formula & system & theory & result \\
\hline
the reactant complex of the gas-phase ligand exchange ReF6 + Al(CH3)2Cl → ReClF5 + Al(CH3)2F & doublet & ωB97X-D3(BJ) & Al–F distance (bond formed in the reaction) 2.11 Å; Mayer bond order (MBO) of the Al–F bond created during the reaction 0.21 \\
gas-phase protolysis Al(CH3CH(CH3)O)(CH3)F + HF → Al(CH3CH(CH3)O)F2 + CH4 & - & ωB97X-D3(BJ) & length of the newly formed Al–F bond in the first product 1.64 Å; Mayer's bond order for the new aluminum-fluorine bond in the first-listed product 1.13; partial atomic charge (Hirshfeld) on Al in product 1 0.77 e; new H–C bond length in the second product 1.10 Å; Mayer bond order of the new H-C bond in the second product 1.00 \\
entrance-channel complex of the gas-phase AlF3 + GeH4 → AlHF2 + GeH3F exchange reaction & 2S+1 = 1 & ωB97X-D3(BJ) & Al–F separation for the bond that undergoes scission in the reaction 1.65 Å; Mayer bond index of the Al-F bond that the reaction cleaves 1.07; Ge–H separation for the bond that undergoes scission in the reaction 1.58 Å; Mayer bond index of the Ge-H bond that the reaction cleaves 0.71; Al–H distance (bond formed in the reaction) 1.88 Å; Mayer bond order (MBO) of the Al–H bond created during the reaction 0.25 \\
TS of the ligand exchange WOF4(g) + Al(C2H5)3(g) → WO(C2H5)F3(g) + Al(C2H5)2F(g) & reaction step 2 of 2 on the singlet potential energy surface & ωB97X-D3(BJ) & Al–F distance (bond formed in the reaction) 1.73 Å; Mayer bond order (MBO) of the Al–F bond created during the reaction 0.75 \\
Ta(CH3)2F3 + Al(CH3)3 → Ta(CH3)3F2 + Al(CH3)2F (gas-phase ligand exchange) & - & ωB97X-D3(BJ) & new Al–F bond length in the second product 1.67 Å; Mayer bond order of the new Al-F bond in the second product 1.06; net charge on Al in the second product from Hirshfeld population analysis 0.65 e \\
intermediate of the gas-phase ligand exchange MoO2F2 + Al(N(CH3)2)3 → MoO2(N(CH3)2)F + Al(N(CH3)2)2F & singlet spin state, old bonds retained alongside the new & ωB97X-D3(BJ) & Al–F distance (bond formed in the reaction) 1.77 Å; Mayer bond order (MBO) of the Al–F bond created during the reaction 0.67 \\
Ti(CH3)2F2···Al(CH3)2F product complex formed by gas-phase ligand exchange between Ti(CH3)F3 and Al(CH3)3 & 2S+1 = 1 & ωB97X-D3(BJ) & Al–F distance (bond formed in the reaction) 1.81 Å; Mayer bond order (MBO) of the Al–F bond created during the reaction 0.59 \\
the reactant complex of the gas-phase ligand exchange Mo(CH3)3F3 + Al(CH3)3 → Mo(CH3)4F2 + Al(CH3)2F & singlet & ωB97X-D3(BJ) & Al–F distance (bond formed in the reaction) 1.94 Å; Mayer bond order (MBO) of the Al–F bond created during the reaction 0.33 \\